Simulation summary

PBE, from the optical spectrum gives Hf1 Mo1 Si1 in No. 216 (wavelength: 633, thickness: 10) a Drude plasma energy ħω_p of 4.72 eV.
r2SCAN, from the optical spectrum predicts that C1 Mo2 Si2 Th1 in No. 123 has a Drude plasma energy ħω_p of 3.89 eV.
r2SCAN, from the optical spectrum gives Li1 Te2 in No. 164 a Drude plasma energy ħω_p of 5.89 eV.
PBEsol, from the optical spectrum predicts that Hf1 Ir1 Sn4 in No. 125 (wavelength: 633, thickness: 10) has a Drude plasma energy ħω_p of 3.56 eV.
r2SCAN+rVV10, from the optical spectrum gives Ca1 Sb1 Te2 in No. 123 a Drude plasma energy ħω_p of 7.03 eV.
r2SCAN, from the optical spectrum gives Cl3 Zr1 in No. 193 (wavelength: 633, thickness: 10) a Drude plasma energy ħω_p of 2.75 eV.
r2SCAN, from the optical spectrum predicts that Al1 C2 Sc2 W1 in No. 194 has a Drude plasma energy ħω_p of 4.06 eV.
r2SCAN+rVV10, from the optical spectrum gives Bi7 Na8 Pd1 Sb2 in No. 123 a Drude plasma energy ħω_p of 6.89 eV.
r2SCAN, from the optical spectrum predicts that Li2PdAl in F-43m has a Drude plasma energy ħω_p of 7.63 eV.
r2SCAN, from the optical spectrum predicts that Mg1 Pd1 Sn1 in No. 216 has a Drude plasma energy ħω_p of 7.57 eV.
PBEsol, from the optical spectrum gives Ba1 Hg2 Mg2 in No. 139 (wavelength: 555, thickness: 10) a Drude plasma energy ħω_p of 5.33 eV.
PBEsol, from the optical spectrum gives Mg1 Si2 Th2 in No. 127 (wavelength: 633, thickness: 10) a Drude plasma energy ħω_p of 3.58 eV.
r2SCAN, from the optical spectrum gives Ca2 In1 Pd2 in No. 15 a Drude plasma energy ħω_p of 3.02 eV.
r2SCAN, from the optical spectrum gives Hg1 Mg2 Pd1 in No. 225 a Drude plasma energy ħω_p of 7.94 eV.
r2SCAN, from the optical spectrum predicts that Na1 Sn2 in No. 191 has a Drude plasma energy ħω_p of 5.67 eV.
r2SCAN, from the optical spectrum gives Ir2 Mg2 Sr1 in No. 139 (wavelength: 633, thickness: 10) a Drude plasma energy ħω_p of 1.58 eV.
r2SCAN, from the optical spectrum gives La1 P1 Pt1 in No. 194 (wavelength: 633, thickness: 10) a Drude plasma energy ħω_p of 2.72 eV.
r2SCAN, from the optical spectrum predicts that Ba1 Nb5 O8 in No. 83 has a Drude plasma energy ħω_p of 2.32 eV.
PBEsol, from the optical spectrum gives C1 Cd1 Mg6 Ta2 in No. 164 (wavelength: 532, thickness: 10) a Drude plasma energy ħω_p of 4.46 eV.
PBEsol, from the optical spectrum predicts that PdBeSi in F-43m (wavelength: 532, thickness: 10) has a Drude plasma energy ħω_p of 8.70 eV.
r2SCAN, from the optical spectrum gives Cl3 H1 K6 in No. 160 a Drude plasma energy ħω_p of 2.11 eV.
r2SCAN, from the optical spectrum predicts that Na1 S4 Sn1 Ta2 in No. 166 (wavelength: 633, thickness: 10) has a Drude plasma energy ħω_p of 3.79 eV.
r2SCAN, from the optical spectrum gives ordered Mg<sub>0.8</sub>Zn<sub>0.2</sub>PtGe in No. 82 a Drude plasma energy ħω_p of 6.24 eV.
PBEsol, from the optical spectrum predicts that Sc4Pd3Pt in Im-3m (wavelength: 633, thickness: 10) has a Drude plasma energy ħω_p of 6.27 eV.
r2SCAN, from the optical spectrum gives Ag2 Tl1 Zr2 in No. 139 a Drude plasma energy ħω_p of 4.64 eV.
r2SCAN, from the optical spectrum predicts that B1 Rh4 Y1 in No. 191 has a Drude plasma energy ħω_p of 4.43 eV.
r2SCAN, from the optical spectrum gives Ni1 P8 Zr1 in No. 163 a Drude plasma energy ħω_p of 3.65 eV.
r2SCAN+rVV10, from the optical spectrum predicts that C1 Tl2 Y2 in No. 164 (wavelength: 633, thickness: 10) has a Drude plasma energy ħω_p of 4.12 eV.
r2SCAN+rVV10, from the optical spectrum predicts that Al1 Na1 Si1 in No. 129 has a Drude plasma energy ħω_p of 1.64 eV.
r2SCAN, from the optical spectrum gives Ni1 Si3 Sr1 in No. 107 a Drude plasma energy ħω_p of 4.85 eV.
r2SCAN+rVV10, from the optical spectrum gives Cl1 H1 Y1 in No. 129 a Drude plasma energy ħω_p of 2.06 eV.
r2SCAN, from the optical spectrum gives Pd1 Sr1 Zn2 in No. 63 a Drude plasma energy ħω_p of 4.75 eV.